Computed values

HgCu2GeSeTe3 in Cm ((001) biaxial strain, ε = -2.4%) was studied in hybrid DFT (HSE06) (remark: doubtful), where its calculated smallest direct gap equals 0.420 eV. Within rVV10, CH3F2NOS in P-1 (remark: without LO-TO splitting) is found to have a highest zone-center phonon frequency of 3067 cm⁻¹.